Relaxed structures from a DFT study of Be on Si's site at the Frank partial of interstitial type in Si (Fd-3m)

They can include metastable forms and reference structures, such as a clean host or a free molecule. Learned potentials proposed many of the starting structures, and made any amorphous part.

The defect in the dipole's cell (BeSi623), relaxed in r2SCAN:
624
Lattice="20.0514 -20.3168 -0.0005 20.2121 20.3168 -0.0013 0 0 15.3992" pbc="T T T"
Si 25.354 -12.398 0.016
Si 25.372 -10.056 0.05
Si 18.649 -9.761 0.018
Si 14.119 -9.162 0.006
Si 20.898 -9.012 0.035
Si 14.14 -6.769 0.043
Si 25.567 6.793 0.038
Si 18.799 9.018 0.035
Si 25.581 9.186 0.001
Si 21.047 9.771 0.015
Si 14.331 12.396 0.021
Si 27.657 -9.532 0.09
Si 27.658 -7.154 0.099
Si 20.929 -6.661 0.07
Si 29.921 -6.581 0.105
Si 23.208 -5.973 0.086
Si 16.376 -5.897 0.064
Si 23.263 -3.597 0.12
Si 16.394 -3.517 0.112
Si 25.548 -2.885 0.144
Si 11.805 -2.811 0.119
Si 18.675 -2.737 0.119
Si 21.052 2.749 0.117
Si 27.875 2.817 0.085
Si 23.331 3.53 0.106
Si 16.459 3.601 0.131
Si 23.336 5.912 0.059
Si 16.499 5.977 0.093
Si 9.777 6.555 0.125
Si 18.778 6.667 0.072
Si 12.042 7.136 0.111
Si 12.038 9.517 0.093
Si 14.321 10.052 0.054
Si 29.929 -4.197 0.156
Si 25.507 -0.457 0.193
Si 18.734 -0.365 0.184
Si 21.017 0.377 0.18
Si 14.171 2.892 0.161
Si 9.757 4.159 0.172
Si 14.183 0.471 0.274
Si 11.919 -0.296 0.425
Si 27.731 0.322 0.428
Si 8.292 -1.336 1.473
Si 31.168 1.282 1.543
Si 6.003 -1.135 1.601
Si 5.944 1.126 1.659
Si 33.503 1.134 1.69
Si 3.832 1.955 1.746
Si 37.784 1.977 1.749
Si 22.069 18.35 1.74
Si 19.722 -19.148 1.762
Si 17.551 -15.997 1.848
Si 6.383 -4.762 1.843
Si 8.503 -3.63 1.841
Si 35.739 -1.936 1.792
Si 33.596 -1.123 1.751
Si 31.148 3.625 1.843
Si 33.279 4.771 1.85
Si 22.122 16.009 1.84
Si 19.919 19.158 1.765
Si 24.113 -16.063 1.873
Si 19.747 -15.204 1.862
Si 26.44 -13.256 1.941
Si 13.068 -13.213 1.874
Si 19.751 -12.872 1.901
Si 15.255 -12.235 1.894
Si 21.987 -12.144 1.919
Si 15.273 -9.875 1.928
Si 10.811 -9.566 1.894
Si 17.504 -9.018 1.946
Si 10.858 -7.188 1.889
Si 33.317 -4.736 1.898
Si 35.607 -4.247 1.877
Si 6.358 4.736 1.898
Si 28.844 7.225 1.887
Si 22.197 9.032 1.942
Si 28.888 9.603 1.891
Si 24.423 9.894 1.923
Si 17.702 12.152 1.92
Si 24.43 12.251 1.887
Si 19.935 12.884 1.898
Si 26.613 13.23 1.867
Si 13.242 13.253 1.945
Si 19.928 15.215 1.859
Si 28.739 -10.449 2.02
Si 22.015 -9.808 1.956
Si 24.292 -9.181 1.976
Si 30.993 -7.505 2.026
Si 24.325 -6.816 2.004
Si 17.527 -6.655 1.985
Si 26.607 -6.197 2.021
Si 12.983 -6.028 1.97
Si 19.793 -5.88 1.999
Si 26.704 -3.79 2.035
Si 12.974 -3.592 2.033
Si 19.833 -3.515 2.038
Si 22.127 -2.787 2.049
Si 15.238 -2.735 2.044
Si 24.501 2.747 2.036
Si 19.896 3.528 2.038
Si 26.756 3.617 2.019
Si 19.922 5.892 1.999
Si 26.728 6.054 1.967
Si 13.109 6.203 2.04
Si 22.184 6.67 1.979
Si 15.39 6.823 2.015
Si 8.693 7.489 2.035
Si 15.409 9.187 1.981
Si 17.684 9.816 1.957
Si 10.954 10.435 2.021
Si 28.986 -3.072 2.065
Be 28.77 -0.763 2.136
Si 22.177 -0.411 2.114
Si 24.465 0.345 2.137
Si 17.588 0.421 2.114
Si 17.606 2.797 2.058
Si 10.793 3.153 2.132
Si 13.073 3.796 2.076
Si 15.317 -0.34 2.171
Si 10.877 0.715 2.426
Si 8.821 -0.067 3.336
Si 5.022 -1.923 3.548
Si 30.629 0.111 3.528
Si 7.146 1.596 3.578
Si 34.607 1.94 3.569
Si 20.74 -18.344 3.689
Si 32.368 -1.592 3.677
Si 2.865 -1.158 3.654
Si 36.809 -1.144 3.681
Si 2.828 1.155 3.669
Si 36.768 1.169 3.657
Si 18.9 18.354 3.689
Si 20.824 -16.002 3.782
Si 23.042 -15.265 3.8
Si 16.455 -15.228 3.776
Si 23.076 -12.951 3.841
Si 16.427 -12.905 3.813
Si 18.642 -12.097 3.829
Si 11.96 -10.218 3.821
Si 9.709 -6.534 3.804
Si 5.177 -4.212 3.758
Si 9.728 -4.144 3.789
Si 32.234 -3.901 3.834
Si 7.442 3.88 3.82
Si 29.99 4.214 3.803
Si 34.495 4.233 3.763
Si 29.996 6.592 3.808
Si 32.13 7.737 3.804
Si 27.742 10.258 3.817
Si 21.049 12.112 3.826
Si 27.785 12.622 3.797
Si 23.26 12.923 3.809
Si 16.609 12.956 3.841
Si 23.221 15.245 3.769
Si 16.634 15.27 3.801
Si 18.848 16.011 3.779
Si 25.355 -12.396 3.866
Si 25.373 -10.053 3.9
Si 18.655 -9.754 3.867
Si 27.657 -9.527 3.941
Si 14.122 -9.158 3.856
Si 20.906 -9.005 3.884
Si 27.655 -7.146 3.948
Si 14.142 -6.766 3.892
Si 20.941 -6.651 3.919
Si 23.226 -5.964 3.932
Si 16.379 -5.895 3.913
Si 23.337 3.531 3.948
Si 23.338 5.913 3.906
Si 16.499 5.977 3.942
Si 18.778 6.668 3.92
Si 25.569 6.796 3.886
Si 18.799 9.019 3.884
Si 25.582 9.188 3.85
Si 12.036 9.518 3.944
Si 21.047 9.771 3.864
Si 14.32 10.052 3.904
Si 14.331 12.396 3.869
Si 29.914 -6.562 3.964
Si 29.919 -4.169 3.966
Si 23.292 -3.584 3.961
Si 16.396 -3.515 3.961
Si 25.605 -2.906 3.965
Si 11.804 -2.811 3.968
Si 18.679 -2.736 3.966
Si 25.759 -0.494 4.004
Si 18.738 -0.365 4.029
Si 21.024 0.377 4.02
Si 21.057 2.75 3.963
Si 14.171 2.892 4.01
Si 27.954 2.891 3.97
Si 16.459 3.601 3.98
Si 9.756 4.16 4.022
Si 9.776 6.556 3.975
Si 12.041 7.137 3.962
Si 14.182 0.471 4.123
Si 28.163 0.401 4.235
Si 11.918 -0.296 4.275
Si 8.289 -1.336 5.324
Si 31.417 1.407 5.402
Si 6.001 -1.134 5.451
Si 33.684 -1.119 5.538
Si 5.941 1.127 5.508
Si 33.691 1.144 5.495
Si 19.722 -19.147 5.608
Si 35.802 -1.95 5.599
Si 3.83 1.955 5.595
Si 37.784 1.98 5.593
Si 22.067 18.351 5.588
Si 19.917 19.159 5.608
Si 24.112 -16.063 5.722
Si 17.551 -15.995 5.695
Si 19.747 -15.204 5.71
Si 13.087 -13.19 5.728
Si 19.752 -12.872 5.75
Si 15.27 -12.221 5.745
Si 10.812 -9.564 5.746
Si 10.859 -7.186 5.74
Si 6.383 -4.761 5.692
Si 35.618 -4.253 5.726
Si 8.502 -3.63 5.691
Si 31.199 3.699 5.716
Si 6.358 4.737 5.748
Si 33.319 4.804 5.707
Si 28.844 7.231 5.744
Si 28.889 9.607 5.744
Si 24.43 12.252 5.737
Si 19.935 12.884 5.747
Si 26.613 13.23 5.717
Si 19.929 15.215 5.707
Si 22.122 16.01 5.688
Si 26.44 -13.255 5.791
Si 21.988 -12.144 5.768
Si 15.28 -9.865 5.778
Si 22.015 -9.808 5.806
Si 24.291 -9.182 5.827
Si 17.51 -9.011 5.795
Si 17.533 -6.649 5.833
Si 12.983 -6.027 5.82
Si 19.799 -5.875 5.846
Si 33.326 -4.741 5.76
Si 19.923 5.892 5.847
Si 26.727 6.066 5.817
Si 22.185 6.669 5.827
Si 22.197 9.032 5.791
Si 15.409 9.187 5.83
Si 17.684 9.817 5.806
Si 24.424 9.894 5.772
Si 17.702 12.153 5.768
Si 13.247 13.25 5.796
Si 28.74 -10.446 5.87
Si 30.996 -7.498 5.875
Si 24.32 -6.817 5.858
Si 26.601 -6.205 5.88
Si 26.653 -3.796 5.911
Si 12.974 -3.592 5.883
Si 19.843 -3.51 5.881
Si 22.143 -2.784 5.888
Si 15.238 -2.735 5.892
Si 22.231 -0.408 5.912
Si 24.552 0.349 5.928
Si 17.608 2.797 5.905
Si 24.509 2.751 5.87
Si 19.898 3.528 5.883
Si 26.752 3.633 5.88
Si 13.072 3.796 5.926
Si 13.109 6.203 5.89
Si 15.389 6.823 5.864
Si 8.693 7.492 5.885
Si 10.954 10.439 5.871
Si 28.929 -3.151 5.955
Si 15.318 -0.341 6.018
Si 17.59 0.421 5.958
Si 10.792 3.152 5.982
Si 28.866 -0.703 6.31
Si 10.873 0.715 6.276
Si 8.816 -0.066 7.188
Si 30.887 0.089 7.243
Si 5.02 -1.923 7.398
Si 7.138 1.595 7.43
Si 34.651 1.945 7.442
Si 20.738 -18.344 7.539
Si 32.545 -1.584 7.49
Si 2.862 -1.157 7.504
Si 36.811 -1.145 7.524
Si 2.826 1.155 7.519
Si 36.801 1.169 7.519
Si 18.902 18.354 7.537
Si 20.823 -16.001 7.631
Si 23.041 -15.265 7.65
Si 16.467 -15.224 7.629
Si 5.177 -4.211 7.608
Si 9.727 -4.144 7.639
Si 34.512 4.237 7.623
Si 27.784 12.624 7.648
Si 23.22 15.246 7.618
Si 18.854 16.011 7.63
Si 23.076 -12.951 7.691
Si 16.432 -12.902 7.666
Si 25.356 -12.395 7.716
Si 18.645 -12.096 7.68
Si 11.959 -10.222 7.672
Si 18.654 -9.755 7.717
Si 14.122 -9.159 7.706
Si 20.903 -9.008 7.734
Si 14.142 -6.767 7.741
Si 9.709 -6.533 7.655
Si 32.249 -3.875 7.679
Si 7.441 3.879 7.67
Si 29.966 4.189 7.657
Si 29.988 6.577 7.663
Si 25.566 6.798 7.738
Si 32.126 7.731 7.656
Si 18.799 9.019 7.733
Si 25.581 9.19 7.701
Si 21.047 9.772 7.712
Si 27.741 10.261 7.67
Si 21.049 12.113 7.675
Si 14.334 12.393 7.721
Si 23.26 12.925 7.657
Si 16.611 12.955 7.692
Si 16.64 15.27 7.654
Si 25.374 -10.051 7.75
Si 27.659 -9.525 7.792
Si 27.659 -7.143 7.805
Si 20.933 -6.656 7.77
Si 29.921 -6.56 7.816
Si 23.213 -5.969 7.786
Si 16.38 -5.895 7.761
Si 23.265 -3.593 7.82
Si 16.398 -3.515 7.808
Si 25.552 -2.887 7.841
Si 11.804 -2.811 7.818
Si 18.682 -2.736 7.81
Si 21.05 0.376 7.84
Si 21.058 2.749 7.806
Si 27.906 2.841 7.819
Si 23.336 3.525 7.792
Si 16.459 3.601 7.827
Si 23.338 5.91 7.752
Si 16.499 5.977 7.79
Si 9.776 6.556 7.825
Si 18.777 6.668 7.768
Si 12.041 7.137 7.811
Si 12.037 9.519 7.793
Si 14.321 10.05 7.754
Si 29.938 -4.161 7.859
Si 25.556 -0.462 7.945
Si 18.755 -0.365 7.859
Si 14.171 2.891 7.858
Si 9.755 4.159 7.872
Si 14.181 0.47 7.969
Si 11.917 -0.297 8.122
Si 27.802 0.319 8.132
Si 8.284 -1.336 9.175
Si 31.395 1.365 9.217
Si 5.994 -1.134 9.304
Si 33.678 1.152 9.346
Si 33.74 -1.109 9.414
Si 5.934 1.127 9.362
Si 22.067 18.351 9.439
Si 19.733 -19.147 9.466
Si 17.556 -15.995 9.549
Si 6.381 -4.76 9.543
Si 8.502 -3.63 9.541
Si 35.843 -1.948 9.466
Si 3.819 1.953 9.451
Si 37.8 1.98 9.457
Si 22.124 16.01 9.539
Si 19.916 19.158 9.461
Si 24.11 -16.065 9.573
Si 19.751 -15.204 9.563
Si 26.439 -13.255 9.641
Si 13.083 -13.2 9.577
Si 19.753 -12.872 9.601
Si 15.266 -12.227 9.594
Si 21.988 -12.146 9.619
Si 15.277 -9.87 9.628
Si 10.811 -9.566 9.596
Si 17.506 -9.016 9.646
Si 10.859 -7.188 9.589
Si 33.329 -4.737 9.604
Si 35.622 -4.249 9.577
Si 31.191 3.664 9.554
Si 6.356 4.736 9.598
Si 33.308 4.791 9.555
Si 28.838 7.226 9.595
Si 22.196 9.032 9.639
Si 28.887 9.604 9.594
Si 24.421 9.898 9.621
Si 17.704 12.151 9.619
Si 24.428 12.254 9.587
Si 19.937 12.883 9.597
Si 26.611 13.232 9.568
Si 13.251 13.254 9.645
Si 19.931 15.215 9.559
Si 28.74 -10.446 9.721
Si 22.012 -9.81 9.657
Si 24.288 -9.184 9.677
Si 31 -7.497 9.729
Si 24.313 -6.821 9.709
Si 17.526 -6.654 9.683
Si 26.593 -6.205 9.731
Si 12.984 -6.028 9.67
Si 19.789 -5.881 9.698
Si 12.976 -3.592 9.731
Si 19.826 -3.517 9.735
Si 22.114 -2.788 9.746
Si 15.24 -2.736 9.74
Si 24.477 2.751 9.732
Si 19.895 3.526 9.728
Si 26.732 3.618 9.729
Si 19.921 5.891 9.694
Si 26.72 6.057 9.667
Si 13.11 6.201 9.738
Si 22.182 6.668 9.673
Si 15.391 6.821 9.713
Si 8.693 7.491 9.735
Si 15.411 9.184 9.68
Si 17.685 9.815 9.656
Si 10.955 10.439 9.721
Si 26.631 -3.797 9.762
Si 28.907 -3.152 9.82
Si 22.142 -0.411 9.796
Si 17.595 0.42 9.795
Si 24.404 0.354 9.834
Si 17.606 2.796 9.752
Si 10.793 3.152 9.831
Si 13.074 3.794 9.774
Si 15.322 -0.341 9.86
Si 28.818 -0.712 10.122
Si 10.877 0.714 10.124
Si 8.82 -0.066 11.035
Si 30.851 0.077 11.065
Si 5.011 -1.922 11.252
Si 32.523 -1.586 11.321
Si 7.143 1.596 11.277
Si 34.64 1.943 11.295
Si 20.726 -18.346 11.407
Si 2.85 -1.158 11.362
Si 36.831 -1.143 11.393
Si 2.816 1.155 11.38
Si 36.791 1.17 11.373
Si 18.915 18.354 11.399
Si 20.821 -16.004 11.485
Si 23.04 -15.267 11.502
Si 16.462 -15.227 11.48
Si 23.074 -12.953 11.542
Si 16.43 -12.905 11.516
Si 18.642 -12.099 11.53
Si 11.957 -10.227 11.521
Si 9.71 -6.534 11.504
Si 5.175 -4.211 11.459
Si 9.729 -4.144 11.488
Si 32.244 -3.878 11.523
Si 7.442 3.879 11.519
Si 29.96 4.173 11.496
Si 34.505 4.235 11.473
Si 29.987 6.564 11.507
Si 32.122 7.725 11.503
Si 25.578 9.191 11.548
Si 27.739 10.26 11.518
Si 21.048 12.112 11.527
Si 27.784 12.623 11.497
Si 23.259 12.925 11.51
Si 16.613 12.955 11.542
Si 23.219 15.246 11.471
Si 16.641 15.269 11.503
Si 18.855 16.011 11.48
Si 25.355 -12.397 11.566
Si 25.373 -10.054 11.6
Si 18.651 -9.758 11.568
Si 27.658 -9.526 11.641
Si 14.119 -9.162 11.556
Si 20.899 -9.011 11.584
Si 14.139 -6.77 11.592
Si 20.927 -6.66 11.62
Si 23.206 -5.973 11.637
Si 16.375 -5.898 11.612
Si 23.315 3.536 11.647
Si 23.329 5.916 11.604
Si 16.5 5.975 11.641
Si 18.779 6.666 11.619
Si 25.56 6.8 11.584
Si 18.799 9.018 11.584
Si 12.039 9.515 11.64
Si 21.047 9.77 11.563
Si 14.323 10.049 11.603
Si 14.336 12.393 11.568
Si 27.655 -7.144 11.653
Si 29.918 -6.562 11.667
Si 29.933 -4.163 11.714
Si 23.251 -3.597 11.67
Si 16.392 -3.518 11.66
Si 25.535 -2.89 11.693
Si 11.806 -2.811 11.667
Si 18.671 -2.739 11.665
Si 18.716 -0.367 11.721
Si 20.986 0.377 11.71
Si 21.04 2.75 11.66
Si 27.892 2.828 11.663
Si 14.173 2.891 11.708
Si 16.461 3.599 11.678
Si 9.757 4.158 11.721
Si 9.777 6.554 11.674
Si 12.042 7.134 11.659
Si 25.518 -0.465 11.788
Si 14.19 0.47 11.818
Si 11.923 -0.297 11.971
Si 27.772 0.301 11.962
Si 8.289 -1.336 13.022
Si 31.358 1.35 13.057
Si 6 -1.134 13.15
Si 5.944 1.126 13.209
Si 33.643 1.147 13.191
Si 19.7 -19.147 13.332
Si 35.82 -1.947 13.315
Si 33.711 -1.114 13.258
Si 3.832 1.954 13.297
Si 37.755 1.974 13.33
Si 22.056 18.352 13.302
Si 19.902 19.158 13.333
Si 24.112 -16.064 13.423
Si 17.547 -15.999 13.402
Si 19.744 -15.208 13.414
Si 13.079 -13.205 13.425
Si 15.262 -12.23 13.444
Si 10.81 -9.568 13.444
Si 10.858 -7.189 13.439
Si 6.383 -4.761 13.392
Si 33.329 -4.741 13.447
Si 35.62 -4.25 13.424
Si 8.503 -3.63 13.39
Si 31.18 3.653 13.398
Si 6.358 4.736 13.447
Si 33.298 4.785 13.404
Si 28.838 7.22 13.439
Si 28.887 9.599 13.441
Si 24.429 12.251 13.437
Si 19.935 12.884 13.449
Si 26.612 13.231 13.417
Si 19.928 15.216 13.411
Si 22.121 16.011 13.391
Si 26.44 -13.256 13.49
Si 19.748 -12.876 13.452
Si 21.984 -12.149 13.469
Si 15.275 -9.873 13.478
Si 22.009 -9.813 13.506
Si 24.285 -9.188 13.527
Si 17.503 -9.018 13.496
Si 17.524 -6.656 13.534
Si 12.983 -6.029 13.52
Si 19.787 -5.883 13.549
Si 19.921 5.892 13.549
Si 26.715 6.058 13.509
Si 22.183 6.669 13.53
Si 22.196 9.032 13.492
Si 15.41 9.186 13.531
Si 17.685 9.816 13.507
Si 24.423 9.894 13.473
Si 17.701 12.153 13.472
Si 13.25 13.25 13.491
Si 28.741 -10.449 13.569
Si 31.002 -7.51 13.572
Si 24.309 -6.825 13.558
Si 26.589 -6.21 13.58
Si 26.624 -3.803 13.608
Si 12.974 -3.593 13.583
Si 19.823 -3.519 13.587
Si 22.111 -2.789 13.6
Si 15.238 -2.736 13.594
Si 22.118 -0.412 13.639
Si 17.605 2.796 13.608
Si 24.467 2.752 13.574
Si 19.894 3.527 13.588
Si 26.72 3.626 13.567
Si 13.075 3.794 13.625
Si 13.11 6.202 13.588
Si 15.391 6.822 13.564
Si 8.693 7.489 13.583
Si 10.956 10.431 13.567
Si 28.898 -3.158 13.673
Si 15.317 -0.341 13.72
Si 17.587 0.42 13.664
Si 24.369 0.354 13.67
Si 10.794 3.152 13.681
Si 28.761 -0.716 13.969
Si 10.879 0.714 13.973
Si 8.822 -0.068 14.884
Si 30.798 0.05 14.897
Si 5.023 -1.924 15.099
Si 7.147 1.595 15.127
Si 20.742 -18.344 15.245
Si 32.488 -1.597 15.166
Si 2.867 -1.158 15.207
Si 2.829 1.154 15.222
Si 36.719 1.167 15.246
Si 34.541 1.921 15.184
Si 20.823 -16.003 15.333
Si 16.45 -15.235 15.33
Si 5.177 -4.212 15.309
Si 9.728 -4.144 15.338
Si 36.771 -1.147 15.264
Si 29.945 4.167 15.335
Si 34.49 4.222 15.325
Si 32.119 7.725 15.35
Si 27.785 12.622 15.346
Si 23.221 15.245 15.319
Si 18.847 16.012 15.332
Si 18.872 18.357 15.263
Si 23.041 -15.266 15.351
Si 23.074 -12.953 15.391
Si 16.422 -12.911 15.366
Si 18.637 -12.103 15.38
Si 11.957 -10.227 15.37
Si 9.709 -6.534 15.353
Si 32.234 -3.893 15.361
Si 7.443 3.879 15.369
Si 29.988 6.561 15.353
Si 27.741 10.258 15.366
Si 21.049 12.112 15.376
Si 23.26 12.924 15.359
Si 16.608 12.958 15.394
Si 16.634 15.273 15.355
